DFT results

[r2SCAN+D3] amorphous Ge₃₁Si₅Te₇.₇Se₅₆.₃ (remark: a learned potential made the glass): computed energy gap excluding band tails = 1.59 eV